Simulation summary

HSE run on MgZnGeO4 (Imma) finished: energy of mixing from Mg2GeO4 and Zn2GeO4 in the Fd-3m structure = -3.060 meV/atom